First-principles data

Task: estimate the DFT (r2SCAN) result for a neutral Cu-on-Ge antisite (site 3 of 3) in Ca2AuCu3Ge4 (space group P-4m2) (30-atom cell).
Answer: mean outward shift of the defect site's first shell of neighbours 0.029 Å and largest shift of a host atom 0.076 Å

Q: What does DFT (PBEsol) give for a SrGeF₆(11-20) slab (space group R-3m, #166) (10.7 Å film)?
A: The electron affinity is 3.81 eV.

Task: estimate the MACE-MPA-0 (machine-learned potential) result for FePt₄Zn (space group P4/mmm, #123) (remark: without LO-TO splitting).
Answer: highest zone-center phonon 243 cm-1

Task: estimate the DFT (r2SCAN) result for a neutral V_{F} center (site 6 of 6) in a sheet of MnTa₂F₁₂ (30-atom cell).
Answer: height between the outermost atoms 7.741 Å, mean outward shift of the defect site's first shell of neighbours 0.009 Å and largest shift of a host atom 1.671 Å

Q: What does hybrid DFT (HSE06) give for SrSeO₃ (space group Pnma, #62)?
A: The theoretical band gap is 5.38 eV.

Q: What does DFT (r2SCAN) give for a FePt₂Ni₆(001) slab (space group C2/m, #12) (21.6 Å film)?
A: The density of states within about 0.2 eV of the Fermi level is 0.893 states/eV per atom, the spin polarisation near the Fermi level is -66.95 % and the largest spin moment on one atom is 3.202 μB.

Q: What does hybrid DFT (HSE06) give for a BaMgGa₃(100) slab (space group I-4m2, #119) (9.0 Å film) (remark: doubtful: it includes the strain energy of another functional's geometry)?
A: The surface energy is 0.78 J/m2.

Q: What does r²SCAN-L give for a (110) film of PtSi (about 8 Å thick, with Ge for the outermost Si)?
A: The theoretical band gap is 0.00 eV.

Task: estimate the DFT (PBEsol) result for a PdCoO₂ delafossite(11-20) slab (8.4 Å film).
Answer: mean distance to the nearest neighbour 1.886 Å, distance between the film's outermost nuclei 7.016 Å and shortest distance between two atoms 1.807 Å

Q: What does DFT (PBEsol) give for Ti2TaNi2Al5 (space group P4/mbm)?
A: The lowest optical phonon at the zone centre (negative if imaginary) is 72.41 cm⁻¹.

Q: What does hybrid DFT (HSE06) give for a slab cut parallel to the (010) plane of La₂OS₂ (about 8 Å thick (on the ordered crystal's own axes), with Te for the outermost S)?
A: The theoretical smallest direct gap is 1.338 eV.

Q: What does DFT (r2SCAN) give for Zn₃Se₂Te (space group Cc, #9)?
A: The theoretical smallest direct gap is 1.712 eV.

Q: What does DFT (LDA) give for a Sn_{Al} center (next to 4 N) in Al₅N₄As (space group Cm, #8) (1 in 15)?
A: The density of states within about 0.4 eV of the Fermi level is 0.087 states/eV per atom.

Task: estimate the r²SCAN+SOC result for HfCrRuAl (space group F-43m, #216).
Answer: magnetic moment 0.75 μB/atom

Q: What does mBJ give for a Cd_{Si} center in zircon (ZrSiO₄) (1 in 6)?
A: The net spin moment of the cell is 2 μB and the largest spin moment on one atom is 0.624 μB.

Q: What does DFT (r2SCAN) give for TiTa₄W₅ (space group P4/mmm, #123)?
A: The lattice constant a is 3.218 Å, the lattice constant c is 16.04 Å, the density is 16.90 g/cm³, the mean distance to the nearest neighbour is 2.781 Å and the shortest distance between two atoms is 2.765 Å.